[HSE06 ΔSCF on r²SCAN geometries] a-InGaZnO4 (low density, 5.24 g/cc), In atom (neighbours O at 2.16, 2.18, 2.19 and 2.33 Å; H at 1.73 Å; nearest metal In at 3.16 Å; 1.73 Å from the defect) at interstitial H (charge -1; as H on metal; nearest metals In at 1.7 Å, Ga at 3.1 Å, Ga at 3.5 Å, Zn at 3.7 Å and Ga at 3.7 Å) (remark: not checked against measurements; a learned potential made the glass; usually not the lowest form at this charge; without the cell's charged background, about 0.2 eV higher per unit of positive charge): In 3d core-level shift (CLS) from the mean In binding energy in the pristine film = 0.46 eV